Simulation summary

compound & symmetry & system & measured & method & remark & result \\
\hline
gaseous RuCl2(CO)3 & - & 10 Pa in 100 Pa of N2 & - & ωB97M(2)//PBE0-D3(BJ) & not checked against measurements & log10 of the monomeric fraction of all formula units in equilibrium at 100 °C -9.1; log10 of the monomeric fraction of all formula units in equilibrium at 200 °C -5.6; log10 of the monomeric fraction of all formula units in equilibrium at 300 °C -3.3; log10 of the monomeric fraction of all formula units in equilibrium at 400 °C -1.7 \\
InGaZnO4 (indium gallium zinc oxide) & P2/m, monoclinic & Li–vacancy complex (Li_Zn–V_In), with its cations ordered, on the In site with 6 O neighbours at a mean 2.19 Å, net spin 1 μB at charge -1 and 2 μB at charge -2, in a metastable form at charge -1 & - & HSE06 & may be a broken-symmetry spin state; one charge is never the lowest (negative U); such values missed their lab check & effective phonon frequency ħΩ for charge state -1 in the -1/-2 configuration coordinate diagram 26 meV; reorganisation energy λ for q = -2, starting at the q = -1 equilibrium geometry 1.24 eV; S (q = -2, from the q = -1 geometry) 35; effective phonon frequency ħΩ for charge state -2 in the -1/-2 configuration coordinate diagram 31 meV; PL FWHM (0 K, electron capture, initial charge -1) 0.51 eV \\
gaseous MoH2F3 & - & name: trifluorodihydridomolybdenum & - & CCSD(T)//ωB97X-D3(BJ) & not checked against measurements & vertical ionization energy 9.70 eV; adiabatic ionisation potential (AIP) for forming the rearranged cation 8.86 eV; adiabatic electron affinity 2.22 eV; vertical detachment energy of the anion 3.46 eV \\
MoSi2 & I4/mmm & C11b structure & a = 3.203, c = 7.89 Å (CaC2 type) & PBEsol & - & lattice parameter a 3.192 Å; length of lattice vector c 7.824 Å \\
ferroelectric orthorhombic zirconium oxide & - & C incorporated on the Zr sublattice & - & DD-RSH-CAM & a further charge may be stable & lowest thermodynamically stable charge state -2 e \\
vitreous Al2SiO5 & - & reaction Si-O + H2O → Si-OH + H-O of one molecule with one Si-O bond, at one 1.6 Å bond picked as typical, with the attacked Si bonded to 4 O, and the leaving O to 2 Si at an angle of 137° to the bond & - & transition-state theory on r2SCAN+rVV10 & not checked against measurements; a learned potential made the glass; other bonds change too; the search is unsure in glasses with a metal; includes the molecule's move from another atom, where it may react more easily; rough, as the saddle's unstable mode wasn't resolved; the attacked bond doesn't fully break; a higher saddle may lie on the way; no tunnelling or back reaction & log10 of the rate constant in s⁻¹ from the pre-reaction complex at 400 °C -4.1; log10 of the rate constant in s⁻¹ from the pre-reaction complex at 900 °C 3.0 \\
HfO2 (monoclinic, (010) orientation) between TiN(001) electrode layers & - & O atom (bonded to 3 Hf at 2.04 to 2.13 Å; 2.6 Å from the defect's centre; 4.3 Å into the monoclinic HfO2(010) from the electrode's outer plane) at F on O's site (2.1 Å into the monoclinic HfO2(010) from the electrode's outer plane) in a stack & - & PBEsol ΔSCF on r2SCAN geometries & atoms' shifts narrowly missed their lab check; one small model of the interface; the stack has a lower, rebuilt form; includes a wider rearrangement of the stack; atoms move off their sites; the oxide's binding energies are probably too high & O 1s CEBE (zero at E_F, scale calibrated to one measured line) 531.50 eV \\
gas-phase dissociative ionization e⁻ + Hdmamp → dmamp + H⁺ + 2 e⁻ & - & parent molecule: 1-dimethylamino-2-methyl-2-propanol, dmamp: 1-dimethylamino-2-methyl-2-propoxyl radical & - & ωB97M-V//ωB97X-D3(BJ) & - & 0 K thermochemical threshold energy 17.91 eV \\